According to B2GP-PLYP-D3(BJ)//ωB97X-D3(BJ), dissociative electron ionisation of an isolated BF3 molecule giving neutral BF2, F⁺ and 2 outgoing electrons (remark: not checked against measurements) has a thermodynamic energy threshold E_thr at 0 K of 24.61 eV.
At the r²SCAN-D4//ωB97X-D3(BJ) level, dissociative electron attachment to gas-phase HfCl2(NH2)2 producing HfCl2(NH2)⁻ and NH2 (remark: not checked against measurements) shows a thermodynamic energy threshold E_thr at 0 K of 3.69 eV.
At the B2GP-PLYP-D3(BJ)//ωB97X-D3(BJ) level, the gas-phase dissociative ionization e⁻ + MeN=CH2 → CH3NCH⁺ + H + 2 e⁻ (parent molecule: N-methylmethanimine) (remark: this method's mean absolute error is over its lab check's limit) shows a thermodynamic energy threshold E_thr at 0 K of 10.21 eV.
According to B2GP-PLYP-D3(BJ)//ωB97X-D3(BJ), the dissociation of an isolated SnFBr2 molecule into SnBr2 and F⁻ upon capture of a free electron (remark: not checked against measurements) has a thermodynamic energy threshold E_thr at 0 K of -0.47 eV.
At the ωB97M-V//ωB97X-D3(BJ) level, the Br⁻ + CH2Cl⁺ ion-pair channel of gas-phase CH2ClBr under electron impact (remark: not checked against measurements) shows a thermodynamic energy threshold E_thr at 0 K of 8.09 eV.
According to r²SCAN-D4//ωB97X-D3(BJ), the gas-phase dissociative electron attachment e⁻ + Sn(NMe2)3 → Sn(NMe2)2 + NMe2⁻ (remark: not checked against measurements) has a thermodynamic energy threshold E_thr at 0 K of 0.42 eV.
At the PBE0-D3(BJ)//ωB97X-D3(BJ) level, the gas-phase dissociative electron attachment e⁻ + RhCp(CO)(N2) → Rh(CO)(N2)⁻ + Cp (remark: not checked against measurements) shows a thermodynamic energy threshold E_thr at 0 K of 1.59 eV.
At the PBE0-D3(BJ)//ωB97X-D3(BJ) level, the gas-phase dissociative electron attachment e⁻ + GaHEt → GaEt + H⁻ (remark: not checked against measurements) shows a thermodynamic energy threshold E_thr at 0 K of 1.08 eV.
According to PBE0-D3(BJ)//ωB97X-D3(BJ), the gas-phase electron-impact dissociative ionization e + W(CO)(N2) → W(N2)⁺ + CO + 2e (remark: not checked against measurements; a ground state's spin is unsure) has a thermodynamic energy threshold E_thr at 0 K of 8.72 eV.
According to B2GP-PLYP-D3(BJ)//ωB97X-D3(BJ), the process e⁻ + In(O2CH) → In⁻ + O2CH (DEA, gas phase) (remark: not checked against measurements; an atom's spin-orbit lowering may be too small) has a thermodynamic energy threshold E_thr at 0 K of 4.43 eV.
According to r²SCAN-D4//ωB97X-D3(BJ), the GaBr⁻ + O dissociation channel of electron attachment to an isolated GaOBr molecule (remark: not checked against measurements) has a thermodynamic energy threshold E_thr at 0 K of 2.87 eV.
According to r²SCAN-D4//ωB97X-D3(BJ), the fragmentation of gaseous GeH2(OH)2 into GeH2(OH) and OH⁻ upon electron capture (remark: not checked against measurements) has a thermodynamic energy threshold E_thr at 0 K of 2.66 eV.